crystal; symmetry; system; theory; remark; result
YZn12; I4/mmm; r2SCAN structure; r²SCAN; -; vF (Fermi-surface average) 11.2 ×10⁵ m/s
neutral Cr atom interacting with a neutral Zr atom in vacuum; -; ΔE = E_pair − ΣE_atom, lowest electronic state identified; scalar-relativistic LDA; not checked against measurements; "interaction energy at a separation of 0.25 Å 9875.4 eV; interaction energy at a separation of 0.3 Å 6562.9 eV; interaction energy at a separation of 0.35 Å 4376.0 eV; interaction energy at a separation of 0.4 Å 3022.3 eV; interaction energy at a separation of 0.45 Å 2167.6 eV; interaction energy at a separation of 0.5 Å 1588.7 eV"
initially bare monoclinic ZrO2(-111), after adsorbing 5.3 HCl per nm²; -; removal of one surface atom as H2O(g), 1.33 nm² cell; HSE06//r2SCAN+rVV10; "not checked against measurements; a rebuilt layer, which a real surface needn't reach; an upper bound"; lowest-energy removal cost among the sites examined, any ligands taken off the surface 1.19 eV
bromine-terminated Si(111) surface; -; "reaction H2(g) + Br* → H* + HBr(g) (exchange with a surface group; the two bonds swap partners) at a surface Si atom, 1.15 nm² surface cell"; HSE06-D3(BJ)//r2SCAN+rVV10 with a ωB97M-V cluster correction; "not checked against measurements; a higher saddle may lie on the way"; "activation barrier from the adsorbed state 1.68 eV; ETS − E(separated reactants) 2.46 eV; Ea,rev (from adsorbed products) 1.98 eV; effective energy barrier including the desorption step (largest climb from any state to any later state) 2.46 eV"
MgF₂(110) facet; -; reaction MgH2* → Mg vacancy + MgH2(g) at a top Mg atom (originally bonded to 5 F), 1.58 nm² surface cell; RPBE//r2SCAN+rVV10; not checked against measurements; energy cost of releasing the etch product from the surface into the gas phase 3.21 eV
amorphous SiO2 with 4.1 OH per nm²; -; "reaction O-H* + MoF6 → O-MoF5* + HF at a full inhibitor layer of trimethoxy(propyl)silane (bound by Si(nPr)(OMe)3 + H* → SiC5H13O2* + CH4O; 2.8 per nm²), 1.45 nm² cell, gas at 10 Pa"; transition-state theory on r2SCAN+rVV10; "not checked against measurements; one patch of a glass that a learned potential made; the slab has a lower form; with estimated vibrations"; "log10 of the net rate per site in s⁻¹ at 250 °C, for this reaction in the absence of competing ones -16.5; log10 of the net rate per site in s⁻¹ at 400 °C, for this reaction in the absence of competing ones -12.7; log10 of the net rate per site in s⁻¹ at 550 °C, for this reaction in the absence of competing ones -10.2"
wurtzite-type ZnO with magnesium substituted on 50% of the cation sites; -; biaxially strained (-1%) (0001) film, single Zn₂₄Mg₂₄O₄₈ SQS, coherent polarization reversal through the layered hexagonal phase; DFT-LDA; not checked against measurements; "activation barrier for ferroelectric switching 240.6 meV per formula unit; energy offset of the reversed-polarization state from the starting state, without dopant migration -0.1 meV per formula unit"
Co(cyclo[C(CHCH3)CHCHCHCH])(EtCp) adsorbed on Co(0001); -; -; rev-vdW-DF2; -; "shortest adsorbate-surface Co-Co bond length 2.23 Å; shortest C–Co bond length between adsorbate and surface 1.98 Å; shortest H–Co bond length between adsorbate and surface 1.84 Å; maximum C–C bond distance in the adsorbate 1.52 Å; longest Co-C bond length in the adsorbate 2.09 Å"
hexagonal pentatitanium trisilicide (Ti₅Si₃); P6₃/mcm, hexagonal; W_{Ti}, most stable of the symmetry-inequivalent sites, chemical-potential limits from the pure elements or the onset of spontaneous vacancies, other compounds neglected; optB86b-vdW on r2SCAN geometries; not checked against measurements; "dissolution energy of W from bulk W (Ti-rich) 0.54 eV; dissolution energy of W from bulk W (Si-rich) -0.70 eV"
gaseous HfCp2(OH); -; name: bis(cyclopentadienyl)(hydroxo)hafnium; binary-encounter-Bethe (BEB) theory on Hartree-Fock orbitals with an ωB97M-V threshold; "not checked against measurements; Hartree-Fock's electronic state may differ from DFT's"; "k_ion (Maxwellian electrons, kBT = 2 eV) 2.4e-15 m³/s; k_ion (Maxwellian electrons, kBT = 3 eV) 1.1e-14 m³/s; k_ion (Maxwellian electrons, kBT = 5 eV) 5.1e-14 m³/s; k_ion (Maxwellian electrons, kBT = 10 eV) 2.2e-13 m³/s"
tungsten on the gallium site with added hydrogen near the interface of a-HfO₂ on a-InGa₃Zn₂O₈; -; at a depth of 1.5 Å in amorphous InGa₃Zn₂O₈ from interface 1; HISS; "one site in one model; includes a wider rearrangement of the stack; not checked against measurements"; reaction energy of passivation with H₂ as the atomic reservoir, EF at midgap of amorphous InGa₃Zn₂O₈ (negative if exothermic) -2.89 eV
β-Si3N4; P63/m; S on N's site, 2c (on the threefold axis) N site, charge +1, no free-carrier scattering, averaged over directions; PBEsol (partly with r2SCAN force constants) + T-matrix and Boltzmann transport; "the same calculation in r2SCAN missed its lab check on dopants that give free carriers; the defect's scattering is probably a little low; this method makes the pure crystal's conductivity far too high"; "phonon thermal conductivity at room temperature and a defect density of 1 × 10¹⁷ cm⁻³ 163 W/m-K; lattice thermal conductivity (LTC) with 1 × 10^18 defects/cm^3 at room temperature 161 W/m-K; phonon contribution to the thermal conductivity at room temperature with 1 × 10¹⁹ defects per cm³ 147 W/m-K; kph (300 K, defect conc. 1e20 cm⁻³) 99.9 W/m-K; lattice part of the thermal conductivity at room temperature with 1 × 10²¹ defects per cm³ 46.1 W/m-K"
first intermediate in Si–O bond rupture by aqueous H₂F₃⁻ attack on a Si(OSiH₃)F₂–OSiH₃ cluster representing SiO₂; -; "3 further explicit waters, etchant at 1 mol/L, associative path; at this point: adduct"; B3LYP-D4/C-PCM; -; r(Si–O_leaving) 1.671 Å
cubic tantalum(IV) carbide (TaC); Fm3̄m, cubic; hydrogen trapped by the tantalum vacancy, H adjacent to 1 C; r²SCAN; -; "shortest H-C interatomic distance 1.10 Å; d(H–nearest occupied ideal C site) 1.09 Å; H displacement from the center of the nearest Ta vacancy 1.1 Å"
an extra Ru atom in amorphous SiO2 with one OH group to six Si; -; charge 0, mean over cells; r2SCAN+rVV10 on r2SCAN geometries; "not checked against measurements; the glass is a bond-switching model; a lower path may be missing"; ΔE‡ for 10 Å migration from the lowest-energy site 2.06 eV
rhombohedral calcium disilicide (CaSi₂); R3̄m, rhombohedral; V_{Si}; RPBE; the same calculation in r2SCAN missed its lab check on diffusion in compounds; "in-plane migration energy Em (⊥ c) 0.25 eV; basal-plane diffusion activation energy Q, E_f + Em, stoichiometric composition at 300 °C 1.07 eV"
gas-phase dissociation TiCp → Ti + Cp; -; -; r2SCAN-D4//ωB97X-D3(BJ); "not checked against measurements; a ground state's spin is unsure"; BDE(0 K) 4.07 eV
chd adsorbed on Ir(211); -; chd: 1,3-cyclohexadiene; r2SCAN+rVV10//rev-vdW-DF2; the same calculation in rev-vdW-DF2 missed its lab check on binding energies; "ΔG_ads (harmonic approximation, 200 °C, 10 Pa) -2.49 eV; ΔG_ads (harmonic approximation, 300 °C, 10 Pa) -2.21 eV; ΔG_ads (harmonic approximation, 400 °C, 10 Pa) -1.93 eV"
the intrinsic stacking fault on (111) in a random zinc-blende Ga0.75Al0.25As alloy; -; without segregation; HSE06 on r2SCAN geometries; the same calculation in r2SCAN missed its lab check; excess energy of the fault per unit area 37.8 mJ/m²
TiO₂ in the rutile structure; -; (110) film strained 25% of the way to the lattice of MoO2, space group Imma, the ideal rutile cell's axes a ≤ b; PBEsol on r2SCAN+rVV10 geometries; this method missed its lab check; "clamped-ion permittivity ε∞,a 7.12; high-frequency relative permittivity ε∞ in the b direction 7.12; ε^∞_cc 8.74"
a-In–Ga–Zn–O with cation ratio In:Ga:Zn = 1:4:1; -; "O atom (bonded to 1 In and 2 Ga; 3.85 Å from the defect) at an O vacancy holding one H (charge -1; as H on metal; the missing O was bonded to 1 In and 2 Ga; nearest metals Ga at 1.5 Å, In at 1.6 Å, Ga at 2.3 Å, Ga at 3.3 Å and Zn at 3.6 Å)"; r²SCAN; "not checked against measurements; a learned potential made the glass; metals trap two of the electrons, and in HSE06 such forms are almost never as stable as charge +1; without the cell's charged background, about 0.2 eV higher per unit of positive charge; with the core hole its sign may differ"; "O 1s XPS binding energy shift (initial-state approximation) referenced to the mean of all O sites in the defect-free film 0.24 eV; change in the atom's initial-state O 1s binding energy on introducing the defect 0.08 eV"
cubic zinc telluride (ZnTe); F4̄3m, cubic; Hᵢ-N_{Te} associate, charge 0, C3v symmetry, local vibrational mode: the 4th highest of 5; r²SCAN; -; "harmonic wavenumber ν̃ 375 1/cm; harmonic wavenumber with deuterium substituted for the hydrogen atom of the defect 365 1/cm; harmonic LVM frequency (defect nitrogen as ¹⁵N instead of ¹⁴N) 365 1/cm"
gas-phase dissociative electron attachment e⁻ + MoCp(allyl)(CO) → MoCp(allyl)⁻ + CO; -; -; PBE0-D3(BJ)//ωB97X-D3(BJ); "not checked against measurements; a ground state's spin is unsure"; thermochemical reaction threshold ΔE(0 K) 1.31 eV
c-boron nitride; -; Pᵢ, net charge +1 e; GGA-PBEsol; -; "d_P–N (2 nearest N) 1.68 Å; force constant k of the P–N stretch (2 nearest N atoms) 18.5 eV/Å²; interatomic distance r(P–N) to the 3rd closest N atom 1.75 Å; P–N stretching force constant for the 3rd nearest N atom 11.8 eV/Å²; P–N distance (4th nearest N atom) 1.87 Å; k_stretch(P–N) for the 4th nearest N 2.1 eV/Å²"
adsorbate-free Cu(111) surface; -; ordered monolayer of the sulfonic acid C10H5F17O3S (R-SO3H → RSO3* + ½ H2, R = 1H,1H,2H,2H-perfluorodecyl), packing density 3.64 molecules/nm², 2 per supercell; rev-vdW-DF2; -; "number of gauche dihedrals in the tail chains 0 per cell; average number of bonds to the surface 2.5 per molecule; average distance from the adsorbate's O to the surface Cu atoms it is bonded to 2.09 Å"
NaCl-type GaN with Sc substituting 4.17% of the cations; -; zero external stress, random alloy modelled by one Ga₄₆Sc₂N₄₈ SQS; r²SCAN; the same calculation in r2SCAN+rVV10 missed its lab check; energy relative to the wurtzite phase 868.3 meV per formula unit
gas-phase reaction Ni(C2Me2)(CO)3 → Ni(C2Me2)(CO)2 + CO; -; C2Me2: 2-butyne; r2SCAN-D4//PBE0-D3(BJ); this method missed its lab check; BDE at 298 K 63.9 kJ/mol
gas-phase dissociation ZrMeF2⁻ → ZrF2 + CH3⁻; -; -; ωB97M-V//ωB97X-D3(BJ); "not checked against measurements; a ground state's spin is unsure"; 0 K dissociation energy 4.00 eV
a-InGaZnO₄ functionalized with OH at 6.9 groups/nm²; -; "surface Ga atom (bonded to 4 O; 1.7 Å below the adsorbate-free surface's top heavy atom; one of 2 alike) beside the adsorbed product of the step O-H* + O-Mg(C5H5)* → (O)2Mg* + CpH (earlier: MgCp2 binds at O-H and loses Cp as CpH), coverage 0.86 × 10¹⁴ cm⁻²"; HSE06 ΔSCF on r2SCAN+rVV10 geometries; "its lab check passed, but had no case like this; one small patch, and a learned potential made the glass; the surface is metastable, as it has a lower form; its calibration, in a metal, may not carry over; the product may have lower forms"; Ga 2p3/2 core-electron binding energy (CEBE) from the adsorbate-free substrate's vacuum level on a scale anchored to one measured line 1121.69 eV
tetragonal copper dialuminide (CuAl₂); I4/mcm, tetragonal; free-standing [100] NW (diameter 0.6 nm), Al₈Cu₄ per period, 12 atoms in total; PBEsol on rescaled r2SCAN geometries; "this method missed its lab check on elements' work functions; partly reconstructed from the ideal cut"; workfunction ϕ 4.15 eV
gas-phase reaction Al(CH3CH(CH2)CH3)2(Me-amd) → Al(CH3CH(CH2)CH3)2 + Me-amd; -; Me-amd: N,N'-dimethylacetamidinate; r2SCAN+rVV10//PBE0-D3(BJ); not checked against measurements; molar reaction enthalpy at 298 K 477.8 kJ/mol
the third transition state in the aqueous cleavage of the Si-Sn bond of SiF3-SnH3 (a cluster model of SiGeSn) by water; -; "3 further explicit waters, in pure water, associative path; at this point: Si-Sn breaks"; B3LYP-D4/C-PCM; -; "r(Si–Sn_leaving) 3.159 Å; imag. freq. (abs. value) 93 1/cm"